DFT results

| compound | symmetry | case | method | calculated band-gap energy [eV] |
|---|---|---|---|---|
| HgSn3SbAs(001) | P21/m, No. 11 | 8.9 Å film | DFT-HSE06 | 0.00 |